Calculations on Co2Nb2TiW [I4mm] with DFT-HSE06 yield a cell volume per atom of 14.6 A^3/atom.